Compound, Case, Theory, Remark, Result
amorphous In-Ga-Zn oxide (In:Ga:Zn = 1:3:6), "O atom (bonded to 1 Ga and 3 Zn; 2.64 Å from the defect) at an O vacancy holding two H (charge +2; as one H on metal and a hydroxyl; the missing O was bonded to 1 Ga and 3 Zn; nearest metals Ga at 1.6 Å, Zn at 2.1 Å, Zn at 2.1 Å, Zn at 2.6 Å and In at 3.4 Å)", HSE06 on r²SCAN geometries, "such values missed their lab check; a learned potential made the glass; the sign means little, as η is near 1", ¹⁷O quadrupole coupling constant (C_Q) 2.84 MHz
C-type yttrium(III) oxide, "complex of the O self-interstitial and a Ge-on-Y substitution, charge +1, on the Y site with 6 O at 2.25 to 2.33 Å, atom: Ge with 5 O at 1.82 to 1.99 Å, part of the defect", HSE06 ΔSCF on r²SCAN geometries, such values missed their lab check, Ge 2p XPS chemical shift vs. Ge on the Y site (q = +1) 0.08 eV
single Rh adatom on Rh(111) with 1/4 ML of adsorbed S, -, transition-state theory on r²SCAN+rVV10, "not checked against measurements; the program warned about an electronic state; the slab's magnetism may be an artefact; the added element's arrangement is assumed; the prefactor is assumed, and may be tenfold off", Γ_hop per path in the easiest direction at 25 °C 3700 s⁻¹; Γ_hop per path in the easiest direction at 100 °C 330000 s⁻¹; Γ_hop per path in the easiest direction at 250 °C 6e+07 s⁻¹; Γ_hop per path in the easiest direction at 400 °C 1.1e+09 s⁻¹
bare α-Al2O3(1-102), "etch step (*F)2(*O)(*OH)2AlF → the surface without it + AlF3(g) (AlF3 leaving; once the site has reacted with 3 HF), 1.22 nm² cell", r²SCAN+rVV10, it's only for a move to another site; the saddle may be that of another motion, ZPVE correction to the barrier height -0.02 eV